formula; symmetry; theory; remark; mixing energy relative to Fr₂AgBiCl₆ and Fr₂AgBiBr₆ in the Fm3̄m structure [meV/atom]
Fr2AgBiBr5Cl; I4mm; HSE; doubtful: it includes the strain energy of another functional's geometry; 2.104